First-principles data

compound & case & theory & remark & b(⁹¹Zr) (axial hf coupling, A∥ = a + 2b) [MHz] \\
\hline
m-zirconium dioxide & F_i-Nb_Zr, charge +1, spin 1/2, about C1 symmetry, nucleus: Zr with 7 O at 2.05 to 2.28 Å, 3.03 Å from the atom with the most spin & r2SCAN on HSE06 geometries & a lower, rearranged state exists; the isotropic part lacks core polarization; in a test radical the isotropic part was over 25% off the all-electron value & 0.18 \\